crystal, case, method, remark, shortest bond length Hf-O [Å], longest bond length Hf-O [Å], shortest bond length Hf-F [Å], longest bond length Hf-F [Å]
amorphous HfO2 with a surface fluorine density of 6.7 nm⁻², "surface Hf atom (bonded to 3 O and 3 F; 2.7 Å below the adsorbate-free surface's top heavy atom) beside intact adsorbed N2H4, surface coverage 0.84 nm⁻²", r2SCAN+rVV10, "one small patch, and a learned potential made the glass; the surface is metastable, as it has a lower form; a bond of the surface opens", 1.92, 2.04, 2.14, 2.25